DFT results

We ran ωB97M-V//r²SCAN+rVV10 on adsorbed SbBr3 on alpha-cristobalite SiO2(101), 4.9 single SiOH/nm² (undissociated, 0.61 molecules/nm²) (remark: the same calculation in r2SCAN+rVV10 missed its lab check) and found that its Ead (negative values indicate attraction to the surface) is -0.73 eV.